DFT results

- VS2/1L-MoSSe (S side down) junction: r2SCAN+rVV10 with HSE06 band edges (remark: this method failed a lab check: a barrier's change between two contacts, against spectra) electron injection barrier 1.108 eV, hole injection barrier 0.839 eV
- VCoSi contact on AlGaN2 (000-1): r2SCAN with HSE06 band edges (remark: this method failed its lab check) electron injection barrier 1.85 eV, hole injection barrier 2.34 eV
- Pm-3m Ni3Si (100) on top of I-4 ZnAl2Se4 (001): r2SCAN+rVV10 (remark: this method failed a lab check: work of separation) work of separation per unit area 1.74 J/m2
- Pm-3m LaPd3(111) on P-3c1 Mg4Nb2O9(0001): r2SCAN+rVV10 (remark: this method failed a lab check: work of separation) work of separation per unit area 1.26 J/m2